Simulation summary

formula; space group; theory; remark; result
NaLiTa₂O₆; No. 146; MACE-MPA-0 (machine-learned potential); -; "G_VRH 36.36 GPa; Young's modulus (Voigt–Reuss–Hill average) 93.16 GPa; elastic stiffness constant C11 200.6 GPa; elastic stiffness constant C12 90.24 GPa; elastic stiffness constant C13 18.80 GPa; elastic stiffness constant C33 80.05 GPa"
Zn₂SnGeO₆; No. 146; SevenNet-l3i5 (machine-learned potential); -; "G_VRH 79.11 GPa; Young's modulus (Voigt–Reuss–Hill average) 206.8 GPa; elastic stiffness constant C11 315.8 GPa; elastic stiffness constant C12 146.1 GPa; elastic stiffness constant C13 110.6 GPa; elastic stiffness constant C33 258.2 GPa"
Al₂NP; No. 156; DFT (LDA); -; "G_VRH 51.26 GPa; Young's modulus (Voigt–Reuss–Hill average) 134.4 GPa; elastic stiffness constant C11 174.7 GPa; elastic stiffness constant C12 96.00 GPa; elastic stiffness constant C13 72.11 GPa; elastic stiffness constant C33 241.6 GPa"
TaCo₂Al; No. 123; MACE-MPA-0 (machine-learned potential); doubtful: it relaxed to a cell whose proportions differ from the given one's by over 8%; "G_VRH 68.87 GPa; Young's modulus (Voigt–Reuss–Hill average) 186.0 GPa; elastic stiffness constant C11 293.6 GPa; elastic stiffness constant C12 140.5 GPa; elastic stiffness constant C13 183.7 GPa; elastic stiffness constant C33 258.6 GPa"
ordered Si₁.₅Ge₀.₅C; No. 6; PET-OMat-S (machine-learned potential); -; "G_VRH 90.78 GPa; Young's modulus (Voigt–Reuss–Hill average) 223.2 GPa"
ordered RbBr₀.₅I₀.₅; No. 123; DFT-PBE; -; "G_VRH 5.69 GPa; Young's modulus (Voigt–Reuss–Hill average) 14.80 GPa; elastic stiffness constant C11 29.27 GPa; elastic stiffness constant C12 3.68 GPa; elastic stiffness constant C13 4.05 GPa"
CuBiTeCl₂; No. 63; optB88-vdW; -; "G_VRH 12.36 GPa; Young's modulus (Voigt–Reuss–Hill average) 32.73 GPa; Poisson's ratio from the Hill-averaged bulk and shear moduli 0.324"
inverse perovskite strontium lithium hydride; No. 221; DFT-PBE; -; "G_VRH 46.96 GPa; Young's modulus (Voigt–Reuss–Hill average) 102.8 GPa; elastic stiffness constant C11 108.3 GPa; elastic stiffness constant C12 9.29 GPa; elastic stiffness constant C44 45.34 GPa"